Y2Te2Se, isolated sheet, two layers, turned 180°, Te over Y | LDA (remark: doubtful) | E_vac − E_CBM 5.27 eV
Ga2SeS, sheet, two layers, turned 180°, S over a hollow | r2SCAN+rVV10 (remark: doubtful) | E_vac − E_CBM 3.67 eV
GaS, isolated sheet | optB88-vdW | E_vac − E_CBM 4.05 eV
Bi2Te2Se, isolated sheet | HSE06 | E_vac − E_CBM 4.36 eV
ordered In0.5Ga0.5Te, isolated sheet, two layers, turned 180°, Te over In | MS2 (remark: doubtful) | E_vac − E_CBM 4.18 eV
MoTe2, sheet, two layers, turned 180°, Te over Mo | MS2 | E_vac − E_CBM 3.97 eV
WSSe, isolated sheet | HSE06@PBE (remark: doubtful) | E_vac − E_CBM 2.92 eV
InSe, isolated sheet | HSEsol | E_vac − E_CBM 4.21 eV